Compound; System; Theory; Remark; ε(-1/-2) − E_VBM, a-HfO2 [eV]
interstitial O near the interface of amorphous HfO2 on amorphous SiO2; 1.0 Å into the amorphous HfO2 from interface 2, bonded to 2 Hf + 1 O at charge +2, bonded to 2 Hf + 1 Si at charge -2; r²SCAN; "one site in one model; a metastable level in HSE06; the defect moves or rebonds away from this site; not converged with the cell's size; the same calculation in HSE06 missed its lab check"; 1.20